First-principles data

With MACE-MPA-0 (machine-learned potential), we obtain for the (100) surface of V3B4 (space group Immm) (5.9 Å film) a specific surface energy of 3.68 J/m^2.